Simulation summary

IrSi (Pnma, No. 62), C bound to the Ir vacancy, C next to 3 Si and 1 Ir by DFT-r2SCAN → shortest C-Si interatomic distance 1.88 Å, shortest C-Ir interatomic distance 2.07 Å, C–vacancy distance (vacancy on the nearest ideal Ir site) 1.07 Å